* AuCaSb in P6_3mc, (10-10) surface plane, 8.1 Å film: hybrid DFT (HSE06) IP 4.48 eV
* Ir6TiMg5 in Immm: DFT (PBEsol) computed energy gap 0.00 eV
* ordered Si3.5Ge1.5C2 in P1, C-site B (B_C) (site 1 of 4), 1 in 8: DFT-LDA (remark: doubtful: it includes the strain energy of another functional's geometry) ΔE_sub -0.48 eV
* Ba2In2O5 in C2/m: MACE-MPA-0 (machine-learned potential) bulk modulus K 68 GPa